Simulation summary

compound & space group & method & remark & result & measured \\
\hline
monoclinic C$_7$H$_5$MnNO$_5$ & P2$_1$/c, monoclinic & r²SCAN+rVV10 & - & calculated direct band gap 1.70 eV & - \\
rhombohedral Li$_6$O$_6$Po & R$\bar{3}$m, rhombohedral & HSE06 hybrid DFT & - & calculated direct band gap 3.15 eV; calculated SOC-corrected band gap 3.19 eV; calculated SOC-corrected minimum direct gap 3.19 eV & - \\
trigonal copper(I) iodide & P3m1, trigonal & HSE06 hybrid DFT & - & calculated direct band gap 2.95 eV; calculated SOC-corrected band gap 2.64 eV; calculated SOC-corrected minimum direct gap 2.64 eV & CuI (F-43m): band gap = 2.94 eV (300 K, direct); CuI (γ, zincblende, F-43m): band gap = 3.12 eV (0 K, direct) \\
trigonal FrO$_8$Se$_2$Y & P$\bar{3}$, trigonal & r2SCAN meta-GGA & - & calculated direct band gap 4.97 eV; calculated SOC-corrected band gap 4.92 eV; calculated SOC-corrected minimum direct gap 4.92 eV & - \\
Ba2NdMoO6 & C2/m & HSE06 hybrid DFT & 4f levels left out & calculated direct band gap 1.31 eV & - \\
NpOCl4 & I4/m & HSE06 hybrid DFT & - & calculated direct band gap 2.63 eV & - \\
orthorhombic CuO$_2$Ra & Cmcm, orthorhombic & HSE06 hybrid DFT & - & calculated direct band gap 3.14 eV; calculated SOC-corrected band gap 2.79 eV & - \\
C15H30O4 & P1 & HSE06 hybrid DFT & - & calculated direct band gap 7.01 eV; calculated SOC-corrected band gap 6.89 eV & - \\